Calculated properties

crystal & space group & system & method & remark & result \\
\hline
MoSi2 & I4/mmm & free-standing 1.13 nm thick (110) film, 5 atomic layers, with 5.6 O atoms/nm² adsorbed in an ordered layer on the top face, 300 K, current along [1-1-1], by projection on atomic spheres & r2SCAN & - & relative contribution of adsorbed oxygen to the ballistic conductance 3.3 %; relative contribution of atomic layer 1 from the top (molybdenum and silicon) to the ballistic conductance 27.0 %; relative contribution of atomic layer 2 from the top (molybdenum and silicon) to the ballistic conductance 7.4 %; relative contribution of atomic layer 3 from the top (molybdenum and silicon) to the ballistic conductance 6.0 %; relative contribution of atomic layer 4 from the top (molybdenum and silicon) to the ballistic conductance 7.0 %; relative contribution of atomic layer 5 from the top (molybdenum and silicon) to the ballistic conductance 49.4 % \\
Ir (iridium) & No. 225 & freestanding (111) thin film (t = 3.11 nm), decomposed using atomic-sphere projections, conduction along [10$\bar{1}$] at 300 K, film of 14 atomic planes & r2SCAN & - & relative contribution of atomic layer 1 from the top to the ballistic conductance 8.8 %; relative contribution of atomic layer 2 from the top to the ballistic conductance 7.5 %; relative contribution of atomic layer 3 from the top to the ballistic conductance 6.5 %; relative contribution of atomic layer 4 from the top to the ballistic conductance 6.5 %; relative contribution of atomic layer 5 from the top to the ballistic conductance 6.9 %; relative contribution of atomic layer 6 from the top to the ballistic conductance 7.1 % \\
CuAl$_{2}$ (copper dialuminide) & No. 140 & freestanding (101) thin film (t = 1.87 nm), 30 atomic layers, Al termination top and bottom, bulk-truncated d$_{12}$(Al–Cu) = 0.34 Å, 300 K, I ∥ [1$\bar{1}$$\bar{1}$], site-projected within atomic spheres & r2SCAN & - & ballistic conductance projected onto layer 1 from the top (Al), normalised to the total 2.5 %; ballistic conductance projected onto layer 2 from the top (Cu), normalised to the total 5.3 %; ballistic conductance projected onto layer 3 from the top (Al), normalised to the total 2.0 %; ballistic conductance projected onto layer 4 from the top (Al), normalised to the total 1.9 %; ballistic conductance projected onto layer 5 from the top (Cu), normalised to the total 5.3 %; ballistic conductance projected onto layer 6 from the top (Al), normalised to the total 2.1 % \\
RhAl (rhodium aluminide) & No. 221 & freestanding (111) thin film (t = 1.8 nm), thickness 21 atomic layers, two Al-terminated surfaces, T = 300 K, I ∥ [10$\bar{1}$], resolved by atomic-sphere weights & r2SCAN & - & ballistic conductance projected onto layer 7 from the top (Al), normalised to the total 0.9 %; ballistic conductance projected onto layer 8 from the top (Rh), normalised to the total 7.7 %; ballistic conductance projected onto layer 9 from the top (Al), normalised to the total 0.7 %; ballistic conductance projected onto layer 10 from the top (Rh), normalised to the total 6.9 %; ballistic conductance projected onto layer 11 from the top (Al), normalised to the total 0.6 % \\
NbAs & I41md & free-standing 1.18 nm thick (001) film, 8 atomic layers, unlike faces with the top one Nb-terminated, with 8.3 O atoms/nm² adsorbed in an ordered layer on the top face, 300 K, current along the more conductive in-plane <100> axis, by projection on atomic spheres & r2SCAN & - & relative contribution of adsorbed oxygen to the ballistic conductance 2.1 %; ballistic conductance projected onto layer 1 from the top (Nb), normalised to the total 43.4 %; ballistic conductance projected onto layer 2 from the top (As), normalised to the total 2.6 %; ballistic conductance projected onto layer 3 from the top (Nb), normalised to the total 13.4 %; ballistic conductance projected onto layer 4 from the top (As), normalised to the total 1.5 %; ballistic conductance projected onto layer 5 from the top (Nb), normalised to the total 9.3 % \\
WSi$_{2}$ (tungsten disilicide) & No. 139 & free-standing [110] nanowire (d = 0.82 nm), 18 atoms per unit cell, composition W$_{6}$Si$_{12}$, T = 300 K, transport along the wire axis, projected onto atomic spheres & r2SCAN & partly reconstructed from the ideal cut & fraction of the ballistic conductance carried by undercoordinated atoms 99.0 % \\
CoSi$_{2}$ (cobalt disilicide) & No. 225 & freestanding (111) thin film (t = 1.84 nm), 18 atomic layers thick, terminated on each side by Si 0.77 Å above the next Co plane before relaxation, ordered top-side H adsorption at 8.2×10¹⁴ atoms/cm², [10$\bar{1}$] transport at 300 K, resolved by projection onto atom-centered spheres & r2SCAN & - & ballistic conductance projected onto layer 12 from the top (Si), normalised to the total 1.9 %; ballistic conductance projected onto layer 13 from the top (Si), normalised to the total 2.1 %; ballistic conductance projected onto layer 14 from the top (Co), normalised to the total 14.4 %; ballistic conductance projected onto layer 15 from the top (Si), normalised to the total 2.0 %; ballistic conductance projected onto layer 16 from the top (Si), normalised to the total 2.3 %; ballistic conductance projected onto layer 17 from the top (Co), normalised to the total 19.1 % \\
NiAl (nickel monoaluminide) & No. 221 & freestanding (110) thin film (t = 3.04 nm), 15 layers of atoms, upper face decorated with ordered fluorine adatoms (8.6 nm⁻²), J ∥ [001], T = 300 K, decomposed by projected weight in spheres around the atoms & r2SCAN & - & relative contribution of atomic layer 6 from the top (aluminum and nickel) to the ballistic conductance 6.5 %; relative contribution of atomic layer 7 from the top (aluminum and nickel) to the ballistic conductance 6.6 %; relative contribution of atomic layer 8 from the top (aluminum and nickel) to the ballistic conductance 6.4 %; relative contribution of atomic layer 9 from the top (aluminum and nickel) to the ballistic conductance 6.6 %; relative contribution of atomic layer 10 from the top (aluminum and nickel) to the ballistic conductance 6.6 %; relative contribution of atomic layer 11 from the top (aluminum and nickel) to the ballistic conductance 6.4 % \\
Pt & Fm-3m & free-standing 0.86 nm diameter [100] nanowire, 15 atoms per repeat, 300 K, current along the wire, by projection on atomic spheres & PBEsol & another spin state competes; very sensitive to the Fermi level & fraction of the ballistic conductance carried by undercoordinated atoms 82.0 % \\
Mo$_{3}$Al intermetallic & No. 223 & freestanding (111) thin film (t = 0.46 nm), thickness 7 atomic layers, two Al-terminated surfaces, T = 300 K, I ∥ [10$\bar{1}$], resolved by atomic-sphere weights & r2SCAN & - & ballistic conductance projected onto layer 1 from the top (Al), normalised to the total 2.2 %; ballistic conductance projected onto layer 2 from the top (Mo), normalised to the total 33.5 %; ballistic conductance projected onto layer 3 from the top (Al), normalised to the total 0.8 %; ballistic conductance projected onto layer 4 from the top (Mo), normalised to the total 25.5 %; ballistic conductance projected onto layer 5 from the top (Al), normalised to the total 0.8 %; ballistic conductance projected onto layer 6 from the top (Mo), normalised to the total 34.9 % \\
CoSi & P213 & free-standing 2.41 nm thick (100) film, 44 atomic layers, both faces Co/Si-terminated and cut 0.87 Å above the next Co/Si layer, 300 K, current along the more conductive in-plane <100> axis, by projection on atomic spheres & r2SCAN & magnetic here, unlike the bulk, perhaps spuriously; functionals differ widely on its moments & ballistic conductance projected onto layer 31 from the top (Si), normalised to the total 0.2 %; ballistic conductance projected onto layer 32 from the top (Co), normalised to the total 2.8 %; ballistic conductance projected onto layer 33 from the top (Co), normalised to the total 4.7 %; ballistic conductance projected onto layer 34 from the top (Si), normalised to the total 0.3 %; ballistic conductance projected onto layer 35 from the top (Si), normalised to the total 0.3 %; ballistic conductance projected onto layer 36 from the top (Co), normalised to the total 5.7 % \\
Cu (copper) & No. 225 & freestanding (110) thin film (t = 0.51 nm), decomposed using atomic-sphere projections, conduction along [1$\bar{1}$0] at 300 K, film of 4 atomic planes & r2SCAN & - & relative contribution of atomic layer 1 from the top to the ballistic conductance 24.9 %; relative contribution of atomic layer 2 from the top to the ballistic conductance 25.1 % \\
Al (aluminum) & No. 225 & freestanding (111) thin film (t = 1.15 nm), 5 layers of atoms, upper face decorated with ordered chlorine adatoms (7.3 nm⁻²), J ∥ [10$\bar{1}$], T = 300 K, decomposed by projected weight in spheres around the atoms & r2SCAN & the adsorbed atoms are so close that they probably repel and overlap & relative contribution of adsorbed chlorine to the ballistic conductance 6.7 %; relative contribution of atomic layer 1 from the top to the ballistic conductance 18.2 %; relative contribution of atomic layer 2 from the top to the ballistic conductance 18.0 %; relative contribution of atomic layer 3 from the top to the ballistic conductance 18.1 %; relative contribution of atomic layer 4 from the top to the ballistic conductance 18.4 %; relative contribution of atomic layer 5 from the top to the ballistic conductance 20.6 % \\
Mo & Im-3m & free-standing 0.67 nm thick (110) film, 3 atomic layers, with 7.1 F atoms/nm² adsorbed in an ordered layer on the top face, 300 K, current along [1-1-1], by projection on atomic spheres & r2SCAN & - & relative contribution of adsorbed fluorine to the ballistic conductance 1.4 %; relative contribution of atomic layer 1 from the top to the ballistic conductance 32.7 %; relative contribution of atomic layer 2 from the top to the ballistic conductance 20.8 %; relative contribution of atomic layer 3 from the top to the ballistic conductance 45.0 % \\
PtAl intermetallic & No. 198 & freestanding (110) thin film (t = 1.03 nm), 18-atomic-layer slab, both surfaces Al-terminated and cut 0.65 Å above the next Al/Pt layer, T = 300 K, transport along [001], projected onto atomic spheres & r2SCAN & - & ballistic conductance projected onto layer 13 from the top (Al), normalised to the total 1.1 %; relative contribution of atomic layer 14 from the top (aluminum and platinum) to the ballistic conductance 7.0 %; ballistic conductance projected onto layer 15 from the top (Pt), normalised to the total 6.1 %; ballistic conductance projected onto layer 16 from the top (Pt), normalised to the total 7.9 %; relative contribution of atomic layer 17 from the top (aluminum and platinum) to the ballistic conductance 9.2 %; ballistic conductance projected onto layer 18 from the top (Al), normalised to the total 2.0 % \\
RuAl (ruthenium aluminide) & No. 221 & freestanding (100) thin film (t = 1.04 nm), 7 atomic layers thick, Al-terminated top and bottom, top side covered with 5.6 ordered H adatoms per nm², current in the [010] direction at 300 K, site-projected within atomic spheres & r2SCAN & - & ballistic conductance projected onto layer 6 from the top (Ru), normalised to the total 18.1 %; ballistic conductance projected onto layer 7 from the top (Al), normalised to the total 1.1 % \\